DFT results

## monoclinic Hg3Zn3Se3STe2 (Cm)
PET-OMat-S (machine-learned potential) results
formation energy: -0.37 eV/atom